Calculated properties

With LAK on r2SCAN geometries, we obtain for an In atom (bonded to 6 O; 3.95 Å from the defect) at an O vacancy (charge 0; the missing O was bonded to 4 In; nearest metals In at 1.7 Å, In at 2.3 Å, In at 2.6 Å, In at 2.7 Å and Ga at 2.9 Å) in amorphous oxide of In and Ga in the atomic ratio 3:1 (remark: such values missed their lab check, which had only other elements; a learned potential made the glass; it may ionize in a larger cell) a C_Q(¹¹⁵In) of 166 MHz.
Calculations on an In atom (with a share of the trapped electrons; neighbours O at 2.10, 2.17, 2.20, 2.24 and 2.32 Å; nearest metal In at 2.86 Å; 1.98 Å from the defect) at an O vacancy with one H 2.6 Å away (charge -1; as H on metal; the missing O was bonded to 2 In and 2 Zn; the metals nearest to the vacant site are In at 1.6 Å, In at 2.0 Å, Zn at 2.2 Å, Zn at 2.3 Å and Ga at 3.4 Å) in InGaZnO4 (amorphous, low density, 5.24 g/cm³) with r²SCAN (remark: such values missed their lab check, which had only other elements; a learned potential made the glass; metals trap two of the electrons, and in HSE06 such forms are almost never as stable as charge +1) yield a C_Q(¹¹⁵In) of 178 MHz and a ηQ of 0.77.
Calculations on an In atom (bonded to 6 O at 2.08 to 2.27 Å) in amorphous In-Zn oxide (In:Zn = 1:1) (defect-free, quenched sample 7) with r2SCAN with semicore states (remark: such values missed their lab check, which had only other elements; a learned potential made the glass) yield a C_Q(¹¹⁵In) of -218 MHz.
Calculations on an In atom (with a share of the trapped electrons; neighbours O at 2.16, 2.17 and 2.22 Å; nearest metal In at 3.04 Å; 2.89 Å from the defect) at interstitial H (charge -1; as a hydroxyl; nearest metals Ga at 2.4 Å, Zn at 2.5 Å, In at 2.6 Å, In at 2.8 Å and In at 2.9 Å) in amorphous In-Ga-Zn oxide (In:Ga:Zn = 3:1:1) with HSE06 on r2SCAN geometries (remark: such values missed their lab check, which had only other elements; a learned potential made the glass; it may ionize in a larger cell; metals trap two of the electrons, and in HSE06 such forms are almost never as stable as charge +1; includes a lasting rearrangement of the glass) yield a C_Q(¹¹⁵In) of -166 MHz and a ηQ of 0.84.